Computed values

unsupported 6-cation-layer HfO2 (001) slab cleaved from the monoclinic P21/c phase, with 1 × (O replaced by 2 Cl) on each face per 26 Å² cell by r2SCAN+rVV10 (remark: not checked against measurements) => surface stress σs parallel to the 5.09 Å side of the cell (+ tensile, − compressive) -0.30 N/m, surface stress component perpendicular to the 5.09 Å axis (positive in tension) -4.21 N/m, absolute off-diagonal component of the surface stress tensor, with one axis along the 5.09 Å cell edge 1.60 N/m